Computed values

A Lu–Si defect pair (Lu(Hf)–Si(Hf)) in monoclinic HfO2 (charge 0, spin 1/2, about C1 symmetry, nucleus: O with 3 Hf at 2.11 to 2.16 Å and 1 O at 2.12 Å, with the most spin) was studied in r2SCAN on HSE06 geometries (remark: a lower, rearranged state exists), where its ¹⁷O quadrupolar coupling constant CQ equals -6.39 MHz and its spin density integrated over the atom's Voronoi cell equals 0.470 electrons.